First-principles data

When the gas-phase reaction CH3CH2CH2N(CH3)CH3 → CH3N(CH2)CH3 + C2H5 is calculated with a collision-limit estimate on ωB97M(2)//PBE0-D3(BJ) with Lindemann falloff (remark: not checked against measurements), the upper-limit log10 k (k in s⁻¹) at 300 °C with 100 Pa of N2 as bath gas is -10.3.
We ran r2SCAN+rVV10//rev-vdW-DF2 on the reaction step from N(CH3)2* and CH3OH* to HN(CH3)2* and CH3O* on the W(110) facet (remark: not checked against measurements) and found that its reaction energy relative to isolated adsorbed species, without coadsorbate interactions is -0.80 eV.
When gaseous TiF4(AsH3)⁻ (doublet, anion of: (arsine)tetrafluorotitanium) is calculated with ωB97X-D3(BJ), the shortest center-to-ligand Ti-F distance is 1.863 angstrom, the maximum Ti–F distance (central atom to ligand) is 1.873 angstrom, the Ti–As interatomic distance is 3.853 angstrom, the minimum bond angle θ(As–Ti–F) is 50 deg, the largest As–Ti–F bond angle is 174 deg and the min ∠F-Ti-F is 102 deg.
We ran r2SCAN+rVV10 on a Xe atom (bonded to Ir of the surface) of reacted XeF2 (split into Xe (on Ir) and 2 × F (on Ir)) on Ir(111), with a quarter layer of O in fcc hollows (2×2) (coverage 0.98 per nm²) (remark: other products may be lower) and found that its distance from adsorbate Xe to the bonded surface Ir atom is 3.05 angstrom and its height h above the top non-H atom of the adsorbate-free slab is 1.8 angstrom.
When the reaction GeH4 → GeH3* + H* on buckled-dimer p(2×2) phase of the clean (100) face of germanium (in-plane cell area 1.28 nm²) is calculated with r2SCAN+rVV10 (remark: not checked against measurements), the E(adsorbed products) − E(separated reactants) is -1.48 eV.
We ran r2SCAN on the F-43m SiGe host with antimony incorporated at 3.12% of the germanium lattice positions (7.3×10²⁰ cm⁻³) (ordered alloy, periodically repeated neutral dopants, lattice constants fixed at the undoped r2SCAN values, no SOC) (remark: not checked against measurements) and found that its number of delocalised electrons contributed per dopant is 1.
When a kink in the [1-11]-oriented step on the (110) surface of Mo (space group No. 229) (modeled as a stepped and kinked (15 10 -3) surface, not reconstructed, inter-kink distance = 9.9 Å, terrace width = 8.7 Å) is calculated with PBEsol (remark: not checked against measurements; depends on the convention for the step's length, here its perpendicular projection), the kink formation energy (of one of its two sorts of kink) is 395 meV.
We ran binary-encounter-Bethe (BEB) theory on Hartree-Fock orbitals with an ωB97M-V threshold on gaseous SnMeF3 (name: trifluoro(methyl)tin) (remark: not checked against measurements) and found that its total electron-impact ionization cross section at 15 eV is 0.166 Å², its total electron-impact ionization cross section at 20 eV is 1.18 Å², its total electron-impact ionization cross section at 30 eV is 3.84 Å², its total electron-impact ionization cross section at 50 eV is 6.61 Å², its total electron-impact ionization cross section at 70 eV is 7.68 Å² and its total electron-impact ionization cross section at 100 eV is 8.06 Å².
When the reaction in which peracetic acid oxidizes the Si–Ge bond of the SiGe model cluster SiH(GeH3)F–GeH3 in water (1 M etchant, +3 explicit H2O, multi-step oxidation) is calculated with LC-ωPBE-D3(BJ)/SMD//B3LYP-D4 (remark: this method missed its lab check), the G_rel of the reactant complex (RC) at 25 °C, with the infinitely separated reactants set to zero is 24.6 kJ/mol, the free energy ΔG of the reaction intermediate referenced to infinitely separated reactants (adduct, 25 °C) is 39.4 kJ/mol, the Gibbs energy of the second transition state relative to the separated reactants (Ge-O forms, Si-Ge breaks, O-O breaks and 2 H transfers, 25 °C) is 94.0 kJ/mol and the ΔG(separated reactants → product complex) at 25 °C is -437.5 kJ/mol.
When Mo(NH2)(PF3)3(ads) on β-Mo2N(001) (Mo/N-term.) is calculated with rev-vdW-DF2 (remark: this method missed its lab check), the formation energy (reference states: Mo(s), HF(g), PH3(g), NH3(g), H2(g)) is -8.86 eV.
We ran r2SCAN+rVV10 on the CF4/amorphous SiO2 adsorption system, dried surface with strained, exposed silicon and 1.4 free OH per nm² (0.69 intact molecules per nm²) (remark: one small patch, and a learned potential made the glass; the surface is metastable, as it has a lower form) and found that its shortest non-bonded adsorbate F to surface Si distance is 3.38 angstrom and its largest C-F bond length change upon adsorption is 0.003 angstrom.
We ran LC-ωPBE-D3(BJ)/SMD//B3LYP-D4 with no outer waters on the aqueous conversion of [Ce(HO2)2(H2O)5]²⁺ (distorted tricapped trigonal prismatic, singlet, ligand bound by 2 O and 2 OH, protonated at coordinated O ×2) to [Ce(HO2)2(H2O)4]²⁺ (dodecahedral, singlet, ligand bound by 2 O and 2 OH, protonated at coordinated O ×2) (balanced by liquid water; ligand, in any protonation state: peroxide) (remark: not checked against measurements) and found that its standard Gibbs energy difference (products − reactants) at 25 °C is -5.8 kJ/mol.
When adsorbed CH3N(CH3)CH2CH(O)N(CH3)CH3 on Co(0001) is calculated with rev-vdW-DF2, the net Bader charge of the adsorbate is -0.54 e, the ΔWF on adsorption, 0.85 nm² per adsorbate is -1.59 eV and the largest harmonic frequency of the adsorbed species is 3034 1/cm.
We ran harmonic transition-state theory on RPBE//rev-vdW-DF2 on the reaction Al(acac)(CH3)2* → Al(acac)(CH3)* + CH3* on Rh(111) (acac: acetylacetonate) (remark: a bond is so stretched that an adsorbate may be little more than its pieces; the reactant is unbound in this method, so this means little) and found that its log10 of the forward rate constant in s⁻¹ at 200 °C is 12.6, its log10 of the forward rate constant in s⁻¹ at 300 °C is 12.6 and its log10 of the forward rate constant in s⁻¹ at 400 °C is 12.7.
We ran ωB97M-V/SMD//B3LYP-D4 on the aqueous oxidation of the Ge-H bond of Ge(SiH3)F2-H (a cluster model of SiGe) by peracetic acid (3 further explicit waters, etchant at 1 mol/L, multistep oxidation) (remark: this method missed its lab check; probably too high, as this functional overestimates saddles with a long O-O bond; ωB97M-V's barriers for Ge and SiGe are far above those from measured etch rates) and found that its ΔE‡_elec(gas) contribution to ΔG‡ (25 °C) is 119.8 kJ/mol, its continuum solvation contribution to ΔG‡ at 25 °C is -40.8 kJ/mol, its zero-point component ΔE_ZPE of the Gibbs activation energy at 25 °C is -1.3 kJ/mol, its thermal enthalpy contribution to ΔG‡ at 25 °C is 0.5 kJ/mol and its contribution of the entropy of activation to ΔG‡ at 25 °C (−TΔS‡) is 53.2 kJ/mol.
When the CO(a) → C(a) + O(a) step on a Mo3Si(110) slab with Si termination is calculated with rev-vdW-DF2 (remark: this method missed its lab check; a much lower path may exist), the forward activation barrier from the adsorbed reactant is 2.01 eV and the Ea,app (from the gas-phase reactant) is 0.32 eV.
When Si–C bond cleavage in Si(CH2SiH3)2F-CH2SiH3 (SiC or SiCO cluster model) via acid hydrolysis with H3O⁺ in water (explicit solvation by 3 extra waters, 1 molar etchant, direct channel, not via an adduct) is calculated with PBE0-D3(BJ)/SMD//B3LYP-D4 (remark: this method missed its lab check; probably too high, as the hydronium must stay beside the bond), the Gibbs energy of activation at 25 °C taken as the largest increase from the reactants or any preceding minimum is 167.5 kJ/mol and the common logarithm of the transition-state theory (TST) rate per bond per second in 1 molar etchant at 25 °C is -16.6.
We ran ωB97M-V//ωB97X-D3(BJ) on the gas-phase dissociation tBuCl → CH3CClCH3 + CH3 (parent molecule: tert-butyl chloride) (remark: not checked against measurements) and found that its bond dissociation energy (BDE) at 0 K is 3.69 eV.
When CoCp(CO)2 adsorbed on TiN(111), with a full layer of O in the places of the next N (1.08 intact molecules per nm²) is calculated with r2SCAN+rVV10 (remark: an idealized termination), the surface deformation energy is 0.01 eV, the ΔE_def of the adsorbate is 0.01 eV, the interaction energy (E_int) of the distorted fragments, adsorbate and surface is -0.63 eV and the nonlocal vdW term of the adsorption energy is -0.47 eV.
We ran r2SCAN+rVV10 on the reaction [C4H10O3P]* + Ru(tmm)(CO)3 → [C4H10O3P]Ru(tmm)(CO)2* + CO (Ru(tmm)(CO)3 = tricarbonyl(trimethylenemethane)ruthenium) at a full inhibitor layer of butylphosphonic acid (bound by BuPO3H2 → PC4H10O3* + H*; 3.8 per nm²), less one molecule per cell, on bare C54-TiSi2(001) (1.57 nm² cell) (remark: an unconfirmed saddle; the slab has a lower form) and found that its Bader charge of the reacting O atom at the transition state is -1.48 e, its Bader charge of the reacting Ru atom at the transition state is 0.89 e and its Bader charge of the reacting C atom at the transition state is 1.16 e.
When rutile TiO2 with 1 Al for Ti and 1 interstitial H in 16 formula units (lowest arrangement found, stress-free, space group P1, the ideal rutile cell's axes a ≤ b) is calculated with r2SCAN+rVV10 (remark: not checked against measurements; the rutile cell can't hold a distortion that may lower it), the a is 4.552 angstrom, the unit cell parameter b is 4.616 angstrom, the c is 2.946 angstrom, the V_cell/Z is 30.95 Å³ and the max. cell-angle deviation from 90° is 0.4 deg.
We ran r2SCAN on a Ga atom (bonded to 4 O; 3.76 Å from the defect) at an O vacancy (charge 0; the missing O was bonded to 2 In and 1 Ga; nearest metals In at 1.9 Å, In at 1.9 Å, Ga at 3.0 Å, In at 3.1 Å and Ga at 3.5 Å) in amorphous InGaZnO4 (remark: not checked against measurements; a learned potential made the glass; with the core hole its sign may differ) and found that its Ga 1s BE shift (initial state only) vs. mean Ga BE of the defect-free film is 0.27 eV and its initial-state Ga 1s core-level shift (CLS) from the same atom's binding energy in the pristine structure is 0.23 eV.
We ran ωB97M-V//ωB97X-D3(BJ) on the gas-phase dissociation RhHCl⁺ (rearranged) → RhCl + H⁺ (remark: not checked against measurements) and found that its E_diss at 0 K is 8.05 eV.
We ran HSE06 (partly with r2SCAN force constants) + T-matrix and Boltzmann transport on Al incorporated on the C sublattice (Al_{C}) in beta-SiC (RTA at 300 K, q = +1, S = 2/2, n_def = 1×10²⁰ cm⁻³, without phonon–carrier scattering) (remark: the same calculation in r2SCAN missed its lab check on dopants that give free carriers; the defect's scattering is probably a little low; leaves out scattering by the defect's spin or reorientation; may not be converged in the phonon mesh; rough, as its electronic state depends on the k-points) and found that its phonon frequency at 50% thermal conductivity accumulation is 1.9 THz and its phonon MFP Λ at κ_cum/κL = 50% is 3400 nm.
When antisite N on the Si sublattice (N_{Si}) in β-Si3N4 (space group No. 176) (net spin moment: 0 μB for charge -1, 1 μB for charge -2) is calculated with r2SCAN (remark: such values missed their lab check), the Franck–Condon energy EFC in final charge state -1, from the ground-state geometry of initial charge state -2 is 0.96 eV, the mean number of phonons emitted (Huang–Rhys factor) on relaxing in charge state -1 from the charge -2 geometry is 12, the accepting-mode phonon energy ħΩ for charge state -1, along the -1/-2 configuration coordinate is 73 meV, the Franck–Condon energy EFC in final charge state -2, from the ground-state geometry of initial charge state -1 is 0.93 eV, the mean number of phonons emitted (Huang–Rhys factor) on relaxing in charge state -2 from the charge -1 geometry is 12 and the accepting-mode phonon energy ħΩ for charge state -2, along the -1/-2 configuration coordinate is 70 meV.
When the reaction Si-O + H2O → Si-OH + H-O of one molecule with one Si-O bond in OSG network (SiCOH) of composition Si27C18O45H54 with 1.5 silicon atoms per CH3 group (one bond chosen as representative, 1.61 Å long, coordination 4 O at the attacked Si and 2 Si at the leaving O, angle at that O 145°) is calculated with r2SCAN+rVV10 (remark: barely checked against measurements; the glass is a bond-switching model; probably about 0.2 eV too low, to judge by coupled cluster on molecules), the reaction barrier measured from the free molecule and the empty glass is 1.32 eV and the energy barrier relative to the most stable pre-reaction complex at the bond is 1.79 eV.
When the gas-phase electron-impact dissociative ionization RuCl2Br + e⁻ → Cl⁺ + RuClBr + 2e⁻ is calculated with ωB97M-V//ωB97X-D3(BJ) (remark: not checked against measurements), the thermodynamic threshold energy at 0 K is 15.36 eV.
We ran HSE06 on r2SCAN geometries on interstitial copper atom at an I₁-type stacking fault on (0001) in InN (space group No. 186) (q = +1) (remark: not checked against measurements) and found that its minimum segregation energy over sites in the planar fault, for the side of the polar fault on which the defect has the lower energy, negative if bound to the fault is -0.160 eV.
When the aqueous complexation reaction [Si(C6H4O2)2(OH)2]²⁻ + C6H6O2 = [Si(C6H4O2)3]²⁻ + 2 H2O (ligand, in any protonation state: catecholate) is calculated with r2SCAN-D4/SMD//B3LYP-D4 with no outer waters (remark: not checked against measurements, and ωB97M-V/SMD's mean absolute error on binding constants is 8.1 log units), the base-10 logarithm of the equilibrium constant at 25 °C is 8.8.
We ran rev-vdW-DF2 on the elementary step SiClOCH(CH2N(CH3)2)(CH3)* → SiCl* + dmap* over Ni-terminated δ-Ni2Si(100) in the b < a < c setting (dmap: 1-dimethylamino-2-propoxide) (remark: this method missed its lab check; the barrier may be far too high, as the path may not begin at the reactant's lowest pose) and found that its forward activation barrier from the adsorbed reactant is 1.08 eV.
We ran HSE06 on the tetragonal P42/nmc phase of ZrO2 with Ge on 6.25% of the cation sublattice and charge-uncompensated vacancies on 1.56% of the O sublattice (zero pressure, one Zr30Ge2O63 SQS) (remark: the same calculation in r2SCAN+rVV10 missed its lab check) and found that its tr(ε^S)/3 (static, relative) is 40.1, its ε_min^S (static, smallest principal value) is 20.0, its median principal value of the static relative permittivity tensor, constant strain is 44.8 and its highest principal static relative permittivity at constant strain is 55.4.
We ran r2SCAN+rVV10 on the Si0.5Ge0.5(100)-(2×1):Cl surface (one Cl on each dimer atom) with 1.6 O per nm² then adsorbed (1.23 nm² slab cell) (remark: a rebuilt layer, which a real surface needn't reach; from a provisional projection; one random arrangement of the alloy) and found that its mean ICOHP of the intact Ge–Ge back bonds before modification, for surface Ge bonded to 1 O of the added atoms is -5.17 eV and its final-state average ICOHP of the unbroken back bonds to Ge of surface Ge atoms having 1 added O neighbors is -5.34 eV.